First-principles data

Crystal, Case, Functional, Remark, Quadrupole coupling C_Q of ¹⁷O [MHz]
InGaZnO₄ (amorphous), "O atom (bonded to 1 In, 1 Ga and 2 Zn; 3.55 Å from the defect) at interstitial H (charge -1; as a hydroxyl; nearest metals Ga at 2.5 Å, Ga at 2.5 Å, Ga at 2.8 Å, Ga at 2.9 Å and In at 3.0 Å)", LAK on r2SCAN geometries, "such values missed their lab check; a learned potential made the glass; metals trap two of the electrons, and in HSE06 such forms are almost never as stable as charge +1; includes a lasting rearrangement of the glass", -2.36